A (10$\bar{1}$0)-oriented surface of BaRh$_2$Sb (#166) (film thickness 6.5 Å) was studied in hybrid DFT (HSE06), where its computed electronic band gap equals 0.0 eV.

Within DFT (PBEsol), ZnAlSbTe (#160) is found to have a bulk modulus B of 51 GPa.